DFT results

r²SCAN+D4 gives Mg2CdZnSe4 in Amm2 a volume of 26 Å³/atom.